First-principles data

When Ru(Me-amd)2(CO)2 adsorbed on Ru(0001) (Me-amd: N,N'-dimethylacetamidinate) is calculated with detailed balance with unit sticking on optB88-vdW//rev-vdW-DF2 (remark: the same calculation in rev-vdW-DF2 missed its lab check on binding energies), the desorption rate constant at 200 °C, log10(k/s⁻¹) is -24.2, the desorption rate constant at 300 °C, log10(k/s⁻¹) is -15.6 and the desorption rate constant at 400 °C, log10(k/s⁻¹) is -9.6. When the CH3CH2CHCH2 adsorbate on Rh(100) is calculated with detailed balance with unit sticking on rev-vdW-DF2 (remark: this method missed its lab check on binding energies), the desorption rate constant at 200 °C, log10(k/s⁻¹) is 1.1, the desorption rate constant at 300 °C, log10(k/s⁻¹) is 3.9 and the desorption rate constant at 400 °C, log10(k/s⁻¹) is 5.8. When surface-bound Si(CH3)3(OC(CH3)(CHC(CH3)(O))) on Pt(111) is calculated with detailed balance with unit sticking on rev-vdW-DF2 (remark: this method missed its lab check on binding energies), the desorption rate constant at 200 °C, log10(k/s⁻¹) is 1.2, the desorption rate constant at 300 °C, log10(k/s⁻¹) is 4.5 and the desorption rate constant at 400 °C, log10(k/s⁻¹) is 6.8. We ran detailed balance with unit sticking on r2SCAN+rVV10//rev-vdW-DF2 on Si-terminated HfSi(210) (lattice constants b < c < a) with adsorbed SiCl2F2 (remark: the same calculation in rev-vdW-DF2 missed its lab check on binding energies) and found that its desorption rate constant at 200 °C, log10(k/s⁻¹) is 10.4, its desorption rate constant at 300 °C, log10(k/s⁻¹) is 11.3 and its desorption rate constant at 400 °C, log10(k/s⁻¹) is 12.0. When HN(CH3)2 adsorbate on D0₂₃-type ZrAl3(110), Al termination is calculated with detailed balance with unit sticking on RPBE//rev-vdW-DF2 (remark: the same calculation in rev-vdW-DF2 missed its lab check on binding energies), the desorption rate constant at 200 °C, log10(k/s⁻¹) is 11.1, the desorption rate constant at 300 °C, log10(k/s⁻¹) is 12.0 and the desorption rate constant at 400 °C, log10(k/s⁻¹) is 12.6. We ran detailed balance with unit sticking on r2SCAN+rVV10//rev-vdW-DF2 on CH3N(CH3)CH2C(CH3)O surface species on a NiAl(100) slab with aluminum termination (remark: the same calculation in rev-vdW-DF2 missed its lab check on binding energies) and found that its desorption rate constant at 200 °C, log10(k/s⁻¹) is -17.5, its desorption rate constant at 300 °C, log10(k/s⁻¹) is -10.9 and its desorption rate constant at 400 °C, log10(k/s⁻¹) is -6.3. When the PF3 adsorbate on the Al/Ru-terminated RuAl(110) facet is calculated with detailed balance with unit sticking on optB88-vdW//rev-vdW-DF2 (remark: the same calculation in rev-vdW-DF2 missed its lab check on binding energies), the desorption rate constant at 200 °C, log10(k/s⁻¹) is -4.1, the desorption rate constant at 300 °C, log10(k/s⁻¹) is -0.5 and the desorption rate constant at 400 °C, log10(k/s⁻¹) is 1.9. We ran detailed balance with unit sticking on r2SCAN+rVV10//rev-vdW-DF2 on CH3NCH2 surface species on a Ni2Al3(10-11) slab with aluminum termination (remark: the same calculation in rev-vdW-DF2 missed its lab check on binding energies) and found that its desorption rate constant at 200 °C, log10(k/s⁻¹) is -9.8, its desorption rate constant at 300 °C, log10(k/s⁻¹) is -5.0 and its desorption rate constant at 400 °C, log10(k/s⁻¹) is -1.6. When the CH3OH adsorbate on the Hf/N-terminated HfN(100) facet is calculated with detailed balance with unit sticking on r2SCAN+rVV10//rev-vdW-DF2 (remark: the same calculation in rev-vdW-DF2 missed its lab check on binding energies), the desorption rate constant at 200 °C, log10(k/s⁻¹) is 5.8, the desorption rate constant at 300 °C, log10(k/s⁻¹) is 7.5 and the desorption rate constant at 400 °C, log10(k/s⁻¹) is 8.7. When AlH2(iPr-amd) adsorbed on Al/Cu-terminated θ-CuAl2(101) (iPr-amd: N,N'-diisopropylacetamidinate) is calculated with detailed balance with unit sticking on r2SCAN+rVV10//rev-vdW-DF2 (remark: the same calculation in rev-vdW-DF2 missed its lab check on binding energies), the desorption rate constant at 200 °C, log10(k/s⁻¹) is 0.3, the desorption rate constant at 300 °C, log10(k/s⁻¹) is 3.6 and the desorption rate constant at 400 °C, log10(k/s⁻¹) is 5.9. When N(CH3)3 adsorbed on Al/Cu-terminated η2-CuAl(001) (axes b < c < a) is calculated with detailed balance with unit sticking on r2SCAN+rVV10//rev-vdW-DF2 (remark: the same calculation in rev-vdW-DF2 missed its lab check on binding energies), the desorption rate constant at 200 °C, log10(k/s⁻¹) is 3.3, the desorption rate constant at 300 °C, log10(k/s⁻¹) is 5.6 and the desorption rate constant at 400 °C, log10(k/s⁻¹) is 7.2. We ran detailed balance with unit sticking on r2SCAN+rVV10//rev-vdW-DF2 on CH2CF2 adsorbed on Ir(100) (remark: the same calculation in rev-vdW-DF2 missed its lab check on binding energies) and found that its desorption rate constant at 200 °C, log10(k/s⁻¹) is -3.0, its desorption rate constant at 300 °C, log10(k/s⁻¹) is 0.5 and its desorption rate constant at 400 °C, log10(k/s⁻¹) is 2.9. We ran detailed balance with unit sticking on optB88-vdW//rev-vdW-DF2 on Al(acac)(CH3)2 adsorbed on Mo(111) (acac: acetylacetonate) (remark: the same calculation in rev-vdW-DF2 missed its lab check on binding energies) and found that its desorption rate constant at 200 °C, log10(k/s⁻¹) is -14.5, its desorption rate constant at 300 °C, log10(k/s⁻¹) is -8.4 and its desorption rate constant at 400 °C, log10(k/s⁻¹) is -4.1. When CH3CHCH2 adsorbed on the (131) surface of C54-phase TiSi2 with mixed Si/Ti termination (lattice parameters a < b < c) is calculated with detailed balance with unit sticking on optB88-vdW//rev-vdW-DF2 (remark: the same calculation in rev-vdW-DF2 missed its lab check on binding energies), the desorption rate constant at 200 °C, log10(k/s⁻¹) is 5.1, the desorption rate constant at 300 °C, log10(k/s⁻¹) is 7.4 and the desorption rate constant at 400 °C, log10(k/s⁻¹) is 8.9. We ran detailed balance with unit sticking on optB88-vdW//rev-vdW-DF2 on HMe-amd/CoSi2(110) (Co/Si-terminated) (HMe-amd: N,N'-dimethylacetamidine) (remark: the same calculation in rev-vdW-DF2 missed its lab check on binding energies) and found that its desorption rate constant at 200 °C, log10(k/s⁻¹) is -0.9, its desorption rate constant at 300 °C, log10(k/s⁻¹) is 2.7 and its desorption rate constant at 400 °C, log10(k/s⁻¹) is 5.2. When ZrCp2Cl2 adsorbed on Si-terminated ZrSi2(021) (axes c < a < b) is calculated with detailed balance with unit sticking on rev-vdW-DF2 (remark: this method missed its lab check on binding energies), the desorption rate constant at 200 °C, log10(k/s⁻¹) is 7.1, the desorption rate constant at 300 °C, log10(k/s⁻¹) is 9.0 and the desorption rate constant at 400 °C, log10(k/s⁻¹) is 10.2.